First-principles data

Formula  Space group  Case  Functional  Remark  Result
Sc2Zn3Al  P63/mmc  (10-10) surface, 9.1 Å film  DFT (r2SCAN)  -  average nearest-neighbor distance 2.697 angstrom; distance between the top and bottom atomic planes of the slab 7.922 angstrom; minimum distance between any two atoms 2.464 angstrom
Fe<sub>2</sub>Co<sub>3</sub>  R-3m  (0001) facet, 10.1 Å thick  DFT-PBEsol  not the ground state  average nearest-neighbor distance 2.448 angstrom; distance between the top and bottom atomic planes of the slab 8.063 angstrom; minimum distance between any two atoms 2.445 angstrom
SrMgPt<sub>2</sub>Si<sub>2</sub>  P-3m1  (11-20) facet, 8.5 Å thick  DFT (r2SCAN)  -  average nearest-neighbor distance 2.583 angstrom; distance between the top and bottom atomic planes of the slab 6.419 angstrom; minimum distance between any two atoms 2.346 angstrom
TiAg2  P6/mmm  (10-11) surface, 4.5 Å film  DFT (r2SCAN)  -  average nearest-neighbor distance 2.613 angstrom; distance between the top and bottom atomic planes of the slab 2.950 angstrom; minimum distance between any two atoms 2.380 angstrom
W<sub>6</sub>Ni<sub>7</sub>  R-3m  (10-11) facet, 8.0 Å thick  DFT (r2SCAN)  -  average nearest-neighbor distance 2.439 angstrom; distance between the top and bottom atomic planes of the slab 7.435 angstrom; minimum distance between any two atoms 2.309 angstrom
RbKBrI  P4/mmm  (110) surface, 6.9 Å film  DFT (r2SCAN)  -  average nearest-neighbor distance 3.446 angstrom; distance between the top and bottom atomic planes of the slab 3.719 angstrom; minimum distance between any two atoms 3.387 angstrom
MnCoGa  I4mm  (100) facet, 4.4 Å thick  DFT-PBEsol  -  average nearest-neighbor distance 2.420 angstrom; distance between the top and bottom atomic planes of the slab 3.049 angstrom; minimum distance between any two atoms 2.299 angstrom
Ba<sub>3</sub>Cu<sub>2</sub>Si<sub>4</sub>  C2/m  (001) facet, 8.7 Å thick  DFT (r2SCAN)  -  average nearest-neighbor distance 2.669 angstrom; distance between the top and bottom atomic planes of the slab 6.327 angstrom; minimum distance between any two atoms 2.314 angstrom
NdTe  -  slab cut parallel to the (001) plane, thickness ~10 Å, Y replacing the outermost Nd atoms  DFT-PBEsol  -  average nearest-neighbor distance 3.021 angstrom; thickness between the outermost atoms 6.600 angstrom; nearest-neighbour distance from a substitution site to the rest of the slab 2.863 angstrom
Fe<sub>5</sub>O<sub>8</sub>  C2/m  (100) facet, 9.5 Å thick  DFT (r2SCAN)  -  average nearest-neighbor distance 1.869 angstrom; distance between the top and bottom atomic planes of the slab 7.970 angstrom; minimum distance between any two atoms 1.790 angstrom
La2PdZn  P21/m  (010) surface, 9.2 Å film  DFT (r2SCAN)  -  average nearest-neighbor distance 2.866 angstrom; distance between the top and bottom atomic planes of the slab 7.222 angstrom; minimum distance between any two atoms 2.632 angstrom
Zr<sub>6</sub>SnBi<sub>2</sub>  P-62m  (10-10) facet, 13.3 Å thick  DFT (r2SCAN)  -  average nearest-neighbor distance 2.927 angstrom; distance between the top and bottom atomic planes of the slab 11.45 angstrom; minimum distance between any two atoms 2.815 angstrom
BaPtNiAl<sub>5</sub>  Imm2  (100) facet, 4.1 Å thick  DFT (r2SCAN)  -  average nearest-neighbor distance 2.465 angstrom; distance between the top and bottom atomic planes of the slab 3.238 angstrom; minimum distance between any two atoms 2.316 angstrom
Zr<sub>4</sub>GaPN<sub>2</sub>  P-6m2  (11-20) facet, 6.6 Å thick  DFT (r2SCAN)  -  average nearest-neighbor distance 2.261 angstrom; distance between the top and bottom atomic planes of the slab 5.570 angstrom; minimum distance between any two atoms 2.099 angstrom
Fe<sub>2</sub>Pd<sub>8</sub>Sb  C2/m  (100) facet, 6.7 Å thick  DFT-PBEsol  -  average nearest-neighbor distance 2.537 angstrom; distance between the top and bottom atomic planes of the slab 5.339 angstrom; minimum distance between any two atoms 2.460 angstrom
Au<sub>3</sub>Sn<sub>3</sub>Bi  R-3  (0001) facet, 12.1 Å thick  DFT (r2SCAN)  -  average nearest-neighbor distance 2.812 angstrom; distance between the top and bottom atomic planes of the slab 9.537 angstrom; minimum distance between any two atoms 2.748 angstrom
Au5Ag4Ge  P4/mmm  (101) surface, 11.4 Å film  DFT (r2SCAN)  -  average nearest-neighbor distance 2.781 angstrom; distance between the top and bottom atomic planes of the slab 11.50 angstrom; minimum distance between any two atoms 2.706 angstrom
BaLaAu<sub>4</sub>  I-4m2  (100) facet, 6.3 Å thick  DFT (r2SCAN)  -  average nearest-neighbor distance 2.889 angstrom; distance between the top and bottom atomic planes of the slab 4.954 angstrom; minimum distance between any two atoms 2.730 angstrom
Ga<sub>2</sub>AlN<sub>2</sub>P  Imm2  (100) facet, 6.8 Å thick  hybrid DFT (HSE06)  -  average nearest-neighbor distance 1.932 angstrom; distance between the top and bottom atomic planes of the slab 6.198 angstrom; minimum distance between any two atoms 1.790 angstrom
LaPt<sub>4</sub>Zn<sub>2</sub>Al  R-3m  (10-10) facet, 4.9 Å thick  DFT (r2SCAN)  -  average nearest-neighbor distance 2.545 angstrom; distance between the top and bottom atomic planes of the slab 4.363 angstrom; minimum distance between any two atoms 2.421 angstrom
MnRh<sub>5</sub>In<sub>4</sub>  P4/mmm  (101) facet, 9.3 Å thick  DFT (r2SCAN)  -  average nearest-neighbor distance 2.654 angstrom; distance between the top and bottom atomic planes of the slab 8.665 angstrom; minimum distance between any two atoms 2.510 angstrom
PdNiSn<sub>2</sub>  P-3m1  (10-10) facet, 10.4 Å thick  DFT (r2SCAN)  -  average nearest-neighbor distance 2.592 angstrom; distance between the top and bottom atomic planes of the slab 9.011 angstrom; minimum distance between any two atoms 2.554 angstrom
YZr<sub>3</sub>C<sub>2</sub>S<sub>2</sub>  P3m1  (11-20) facet, 5.2 Å thick  DFT (r2SCAN)  -  average nearest-neighbor distance 2.341 angstrom; distance between the top and bottom atomic planes of the slab 3.966 angstrom; minimum distance between any two atoms 2.151 angstrom
Sr<sub>4</sub>Mg<sub>3</sub>Al  P4/mmm  (110) facet, 11.4 Å thick  DFT (r2SCAN)  -  average nearest-neighbor distance 3.416 angstrom; distance between the top and bottom atomic planes of the slab 9.192 angstrom; minimum distance between any two atoms 3.336 angstrom